Computed values

Ag2Cl5Na (Cmcm) was studied in HSE06, where its calculated band gap equals 1.27 eV.

AgTiO(AsO4) (C2/c) was studied in HSE06, where its calculated band gap equals 3.08 eV.

As2ClGd5O10 (C2/m) was studied in r2SCAN, where its calculated band gap equals 3.62 eV.

B2Ba2ClO6Y (P2_1/m) was studied in r2SCAN, where its calculated band gap equals 4.76 eV.